Simulation summary

DFT-r2SCAN run on HfZr₂In [P4/mmm] finished: closest Hf–Zr contact distance = 3.14 Å, closest Zr–In contact distance = 3.14 Å
DFT-r2SCAN run on Gd2(CN2)3 [R-3c] finished: closest C–N contact distance = 1.22 Å, closest Gd–N contact distance = 2.37 Å
DFT-r2SCAN run on Ba₈In₂Al [Immm] finished: shortest Ba–Ba bond length = 3.55 Å, closest Ba–In contact distance = 3.66 Å, closest Ba–Al contact distance = 3.75 Å
DFT-r2SCAN run on SrHCl₃ [P2₁/c] finished: closest H–Cl contact distance = 1.35 Å, closest Sr–Cl contact distance = 2.92 Å
DFT-r2SCAN run on Cu₂Au₃ [C2/m] finished: closest Cu–Au contact distance = 2.67 Å
r2SCAN+rVV10 run on Mn2SnTe4 [Pnma] finished: closest Sn–Te contact distance = 2.75 Å, closest Mn–Te contact distance = 2.81 Å
DFT-r2SCAN run on Sc₆NiSi₂ [P-62m] finished: closest Sc–Ni contact distance = 2.64 Å, closest Sc–Si contact distance = 2.83 Å
DFT-r2SCAN run on Rb₂CuFe(CN)₆ [I4/mmm] finished: closest C–N contact distance = 1.17 Å, closest Fe–C contact distance = 1.87 Å, closest Cu–N contact distance = 1.96 Å, closest Rb–N contact distance = 3.54 Å
DFT-r2SCAN run on SrMgAg2Au4 [R-3m] finished: closest Mg–Au contact distance = 2.66 Å, closest Ag–Au contact distance = 2.79 Å, closest Sr–Au contact distance = 3.21 Å
DFT-r2SCAN run on NaRhF5 [C2/c] finished: closest Rh–F contact distance = 1.88 Å, closest Na–F contact distance = 2.23 Å
DFT-r2SCAN run on SrPdPtGa2 [P4/nmm] finished: closest Pt–Ga contact distance = 2.54 Å, closest Pd–Ga contact distance = 2.55 Å, closest Sr–Pt contact distance = 3.34 Å
DFT-r2SCAN run on Y₂TaIr₄Ge₃ [P-4m2] finished: closest Ir–Ge contact distance = 2.44 Å, closest Ta–Ir contact distance = 2.56 Å, closest Y–Ge contact distance = 3.12 Å
r2SCAN+rVV10 run on Cs₄SbBr [C2/c] finished: closest Cs–Br contact distance = 3.63 Å, closest Cs–Sb contact distance = 3.80 Å
DFT-r2SCAN run on Mg3TiTa3N8 [R-3m] finished: closest Ti–N contact distance = 2.06 Å, closest Ta–N contact distance = 2.10 Å, closest Mg–N contact distance = 2.19 Å
DFT-r2SCAN run on Mg₂Pd₃Zn₄ [C2/m] finished: shortest Zn–Zn bond length = 2.58 Å, closest Mg–Pd contact distance = 2.62 Å, closest Pd–Zn contact distance = 2.64 Å
DFT-r2SCAN run on Mg₈RhIn₂ [Immm] finished: closest Mg–Rh contact distance = 2.60 Å, closest Mg–In contact distance = 2.97 Å, shortest Mg–Mg bond length = 2.99 Å
DFT-r2SCAN run on ScHf₃V₈ [Cm] finished: shortest V–V bond length = 2.40 Å, closest Hf–V contact distance = 2.93 Å, closest Sc–V contact distance = 3.04 Å
r2SCAN+rVV10 run on ScGaTe3 [Pnma] finished: closest Ga–Te contact distance = 2.61 Å, closest Sc–Te contact distance = 2.89 Å
DFT-r2SCAN run on LaMgSi [C2/m] finished: shortest Si–Si bond length = 2.67 Å, closest Mg–Si contact distance = 2.76 Å, closest La–Si contact distance = 3.14 Å
r2SCAN+U+rVV10 run on CrSbF₁₀ [P2₁/c] finished: closest Cr–F contact distance = 1.68 Å, closest Sb–F contact distance = 1.86 Å
DFT-r2SCAN run on V₁₂Al₃C₈ [P6₃/mcm] finished: closest V–C contact distance = 1.96 Å, closest V–Al contact distance = 2.71 Å
DFT-r2SCAN run on BaAgSi₃ [I4mm] finished: shortest Si–Si bond length = 2.56 Å, closest Ag–Si contact distance = 2.59 Å, closest Ba–Si contact distance = 3.38 Å
DFT-r2SCAN run on La₂CuZn₄Ga₃ [P-4m2] finished: closest Zn–Ga contact distance = 2.49 Å, closest Cu–Zn contact distance = 2.51 Å, closest La–Ga contact distance = 3.27 Å
DFT-r2SCAN run on Ca₁₂AgZn₆ [Im-3] finished: shortest Zn–Zn bond length = 2.51 Å, closest Ca–Zn contact distance = 2.98 Å, closest Ca–Ag contact distance = 3.63 Å